low-density a-InGaZnO₄ (ρ = 5.53 g/cm³), Zn atom (bonded to 4 O at 1.89 to 2.02 Å), pristine, quenched model 7 by r2SCAN with semicore states (remark: such values missed their lab check; a learned potential made the glass) → ⁶⁷Zn C_Q 32.4 MHz